Calculated properties

MnInAlS$_4$ in I$\bar{4}$, tetragonal was studied in r2SCAN, where its elastic constant (C11) equals 54.2 GPa, its elastic constant (C12) equals 32.6 GPa, its elastic constant (C13) equals 30.1 GPa, its elastic constant (C33) equals 58.2 GPa, its elastic constant (C44) equals 28.4 GPa and its elastic constant (C66) equals 31.2 GPa.

Within r2SCAN, Ir2ZnB in No. 194 is found to have a wavelength (dip in reflectance) of 680 nm and a reflectance (dip in reflectance) of 51 %.

Within r2SCAN, Ba$_2$CaAu$_4$Ga$_3$ in P$\bar{4}$m2, tetragonal is found to have an electrons per atom (filled shells, Ga 4p) of 2.7 and a band centre from the Fermi level (filled shells, Ga 4p) of -2.50 eV.

Ti$_6$CoSe$_2$ in P$\bar{6}$2m, hexagonal was studied in r2SCAN, where its resistivity times mean free path along worst axis equals 58.9 ×10⁻¹⁶ Ω m².

TlCeF$_6$ in Fm$\bar{3}$m, cubic was studied in r2SCAN, where its formation energy equals -3.1 eV/atom.

LiTl3Zr2S6 in C2/m was studied in r2SCAN shifted to the HSE06 gap, where its computed onset above band gap equals 0.75 eV, its onset of direct absorption at 10 per μm equals 2.74 eV, its direct absorption at 589 nm equals 0.15 per μm and its efficiency of an ideal solar cell 0.5 μm thick by direct absorption equals 11.3 %.

Ag$_3$TeSe$_3$Br in R3m, rhombohedral was studied in r2SCAN+rVV10, where its nearest neighbours (Te–Se) equals 2.54 Å, its nearest neighbours (Ag–Se) equals 2.60 Å and its nearest neighbours (Ag–Br) equals 2.81 Å.

GdY$_3$O$_6$ in C2, monoclinic was studied in HSE06, where its computed least direct gap equals 5.52 eV.

Cs$_2$RbCr$_2$Br$_7$ in I4/mmm, tetragonal was studied in r2SCAN+U+rVV10, where its formation energy equals -1.5 eV/atom.

Li$_2$FeO$_3$ in C2, monoclinic was studied in r2SCAN+U, where its mean Bader basin volume (Li) equals 2.9 Å³, its mean Bader basin volume (Fe) equals 6.8 Å³ and its mean Bader basin volume (O) equals 12.9 Å³.

Within r2SCAN, chalcopyrite AgAlSe$_2$ is found to have a field gradient Vzz (Ag) of 4.51 ×10²¹ V/m², a field gradient's asymmetry (Ag) of 0.00, a field gradient Vzz (Al) of -0.08 ×10²¹ V/m², a field gradient's asymmetry (Al) of 0.00, a quadrupole coupling size (Al) of 0.283 MHz and a highest NQR line (Al) of 0.085 MHz.

Within r2SCAN, KCu(SO$_4$)$_2$ in C2/m, monoclinic is found to have a mean electron effective mass of 3.90 m_e.